Computed values

| Formula | Symmetry | Case | Functional | Remark | Ionization energy [eV] | experiment |
|---|---|---|---|---|---|---|
| anatase TiO2 | I41/amd | (110) surface, 4.0 Å film | DFT (LDA) | - | 6.30 | TiO2 (anatase, I41/amd): ionisation energy 7.3 eV (valence band maximum relative to vacuum) |
| rock-salt baria | Fm-3m, cubic | (001)-oriented surface, 11.2 Å thick film | DFT-PBEsol | - | 3.12 | BaO (Fm-3m): ionisation energy 5 eV (photoemission threshold) |
| germanium oxide (GeO2) | - | film, in (101) orientation,, with a thickness of about 7 Å | DFT-HSE06 | - | 8.61 | - |
| trigonal GaAl5N6 | P31m, trigonal | (10-10)-oriented surface, 14.1 Å thick film | PBE+D3 | - | 5.86 | - |
| monoclinic BeCd4Se2Te3 | Cm, monoclinic | (010)-oriented surface, 4.3 Å thick film | DFT-r2SCAN | - | 5.87 | - |
| ytterbium(II) telluride (YbTe) | - | film, in (001) orientation,, around 12 angstroms thick, outermost ytterbium swapped out for lead | DFT-r2SCAN | 4f levels left out | 4.27 | - |
| rhombohedral GaBAsSb | R3m, rhombohedral | (11-20)-oriented surface, 3.8 Å thick film | DFT-PBEsol | - | 5.18 | - |
| 4H-stannic sulfide | - | two-dimensional (2D) nanosheet, number of layers: 3 | r2SCAN+D3(BJ) | - | 7.05 | SnS2 (P-3m1): ionisation energy 6.44 eV (single crystal, 300 K, slight surface contamination, possible band bending, XPS) |
| rhombohedral indium gallium zinc oxide (InGaZnO4) | R3m, rhombohedral | (11-20)-oriented surface, 6.6 Å thick film | DFT-PBE | - | 6.21 | - |
| K2PtC2 | - | film, in (11-20) orientation,, roughly 10 angstroms thick, using the ordered phase's crystallographic axes, outermost potassium atoms replaced by cesium | HSE06@PBE | - | 2.62 | - |
| As2Se3 | C2/m | sheet, 4 layers | PBE+D3(BJ) | - | 5.09 | - |
| hexagonal Na2ThF6 | P-62m, hexagonal | (10-10)-oriented surface, 5.2 Å thick film | DFT-HSE06 | - | 9.08 | - |
| SiC | Ama2 | (100) surface, 8.6 Å film | optB86b-vdW | - | 5.19 | SiC (cubic, F-43m): ionisation energy 7 eV (photoemission threshold) |
| GaAl2As3 | Imm2 | (100) surface, 10.2 Å film | DFT (LDA) | - | 5.28 | - |
| cubic boron nitride (BN) | F-43m, cubic | (110)-oriented surface, 6.4 Å thick film | DFT-PBE | - | 6.53 | - |
| BiSbTe3 | P2/m | sheet, 3 layers | PBE+D3 | - | 4.73 | - |
| tetragonal ordered Hf0.5Ti0.5O2 | I-4m2, tetragonal | (100)-oriented surface, 7.8 Å thick film | PW91 | - | 6.88 | - |
| gallium monoarsenide (GaAs) | - | (110)-oriented surface, 8.0 Å thick film | DFT-PBEsol | - | 4.99 | ionisation energy 5.5 eV (zinc blende, single crystal, (110) face, cleaved in UHV) |
| zinc-blende Si0.5Ge0.5 | F-43m, cubic | (110)-oriented surface, 3.9-Å-thick slab passivated with hydrogen | DFT-HSE06 | - | 5.45 | - |
| Sn3SeTe2 | P-3m1 | (10-10) surface, 7.6 Å film | DFT-PBE | - | 4.46 | - |
| Y2Sc3N5 | C2/m | (100) surface, 19.1 Å film | DFT (LDA) | - | 2.97 | - |
| Al2SeS | - | neutral S vacancy in a sheet, 36-atom cell | DFT (LDA) | - | 5.79 | - |
| rhombohedral Al5N2P2As | R3m, rhombohedral | (11-20)-oriented surface, 7.1 Å thick film | RPBE | - | 5.02 | - |
| orthorhombic ordered In0.5Al0.5N | Pna21, orthorhombic | (010)-oriented surface, 6.6 Å thick film | DFT-PBEsol | - | 5.59 | - |
| 2H-WTe2 | P63/mmc | sheet, 2 layers | DFT (LDA) | - | 4.96 | - |
| scheelite-type zirconium orthogermanate | - | (001)-oriented surface, 7.9 Å thick film | HSE06@PBE | - | 8.84 | - |
| rhombohedral YScAl2N4 | R-3m, rhombohedral | (11-20)-oriented surface, 7.8 Å thick film | DFT-PBE | - | 3.39 | - |
| tetragonal Ge2CO2 | I-4m2, tetragonal | two-dimensional (2D) nanosheet, number of layers: 5 | PBEsol+D3(BJ) | - | 7.43 | - |
| SnSSe | - | sheet | rev-vdW-DF2 | doubtful | 6.33 | - |
| InGaSeTe | R3m | sheet, 3 layers | r2SCAN+D3(BJ) | doubtful | 5.01 | - |
| monoclinic Cu3AlIn2O6 | C2/m, monoclinic | (010)-oriented surface, 14.2 Å thick film | DFT-PBEsol | - | 4.16 | - |
| orthorhombic thallous iodide (TlI) | Cmcm, orthorhombic | two-dimensional (2D) nanosheet, number of layers: 3 | DFT (LDA) | - | 5.37 | TlI (Cmcm): ionisation energy 5.6 eV (photoelectric emission) |